Simulation summary

Crystal, Case, Method, Remark, Quadrupole coupling C_Q of ¹⁷O [MHz]
low-density a-InGaZnO4 (ρ = 5.53 g/cm³), "O atom (bonded to 2 In and 1 Zn; 2.87 Å from the defect) at interstitial H (charge -1; as H on metal; nearest metals In at 1.8 Å, In at 2.1 Å, Zn at 2.9 Å, In at 3.4 Å and In at 3.5 Å)", HSE06 on r2SCAN geometries, such values missed their lab check; a learned potential made the glass; usually not the lowest form at this charge, 5.58